Calculated properties

Calculations on a neutral Sb vacancy in Ga4SbAs3 [P-43m] (32-atom cell, from the pure elements) with WC (remark: doubtful: it includes the strain energy of another functional's geometry) yield a defect formation energy of 3.0 eV. Calculations on a neutral Mo interstitial in WMoTe4 [P-6m2] (24-atom cell, from the pure elements) with optB88-vdW (remark: doubtful: it includes the strain energy of another functional's geometry) yield a defect formation energy of 3.1 eV. Calculations on the neutral Ge vacancy (VGe) (next to 4 Sn) in SnGeSi [#156] (24-atom cell, μi = μi(pure element)) with PET-OMAD-S (machine-learned potential) yield a defect formation energy of 1.1 eV. With SevenNet-0 (machine-learned potential), we obtain for a neutral Cs interstitial in CsB3C5 [Amm2] (36-atom cell, from the pure elements) (remark: doubtful: it relaxed to a cell whose proportions differ from the given one's by over 8%) a defect formation energy of -0.7 eV. With MACE-MPA-0 (machine-learned potential), we obtain for the neutral Si vacancy (VSi) (4-fold site) in GeSi2N4 [#160] (28-atom cell, μi = μi(pure element)) a defect formation energy of 7.7 eV. With MACE-MPA-0+D3(BJ) (machine-learned potential), we obtain for the neutral Te vacancy (VTe) (site 4 of 6) in Bi3SbTe6 [#8] (30-atom cell, μi = μi(pure element)) a defect formation energy of 1.6 eV. With DFT (PBEsol), we obtain for the neutral Al self-interstitial (Al_i) in zinc-blende AlAs [#216] (aluminum-rich, 54 atoms/cell) (remark: doubtful) a defect formation energy of 3.2 eV. With DFT-LDA, we obtain for the neutral Ta vacancy (VTa) (site 3 of 3) in MoTa3Se8 [#1] (24-atom cell, μi = μi(pure element)) (remark: doubtful: it includes the strain energy of another functional's geometry) a defect formation energy of 4.2 eV. Calculations on the neutral Ti vacancy (VTi) (site 2 of 2) in Ti4Zr3N7 [#12] (42-atom cell, μi = μi(pure element)) with DFT-LDA (remark: doubtful: it includes the strain energy of another functional's geometry) yield a defect formation energy of 3.8 eV. With r2SCAN meta-GGA, we obtain for neutral W on the Mo site (WMo) in ordered W0.5Mo0.5Si2 [#67] (36-atom cell, μi = μi(pure element)) (remark: doubtful: it includes the strain energy of another functional's geometry) a defect formation energy of 0.5 eV. Calculations on the neutral Te vacancy (VTe) in PdTeSe [#156] (27-atom cell, μi = μi(pure element)) with r2SCAN meta-GGA (remark: doubtful: it includes the strain energy of another functional's geometry) yield a defect formation energy of 1.3 eV. Calculations on the neutral Mg vacancy (VMg) (site 6 of 8) in MgS [#156] (magnesium-rich, 64 atoms/cell) with DFT (PBE) yield a defect formation energy of 5.8 eV. With PET-MAD-S 1.6 (machine-learned potential), we obtain for the neutral Si vacancy (VSi) (site 3 of 5) in Pt5PdGeSi5 [#99] (48-atom cell, μi = μi(pure element)) a defect formation energy of 0.4 eV. With vdW-DF, we obtain for a neutral N vacancy (next to 3 Mo and 3 V) in VMo3N4 [P-3m1] (32-atom cell, from the pure elements) (remark: doubtful: it includes the strain energy of another functional's geometry) a defect formation energy of 2.3 eV. With PET-OMat-S (machine-learned potential), we obtain for the neutral Ti vacancy (VTi) in MoSi2-type ZnTi2 (zinc-rich, 27 atoms/cell) a defect formation energy of 2.1 eV. With MACE-MPA-0 (machine-learned potential), we obtain for neutral Si on the Ni site (SiNi) in NiRuTi2Si2 [#166] (24-atom cell, μi = μi(pure element)) a defect formation energy of 1.2 eV.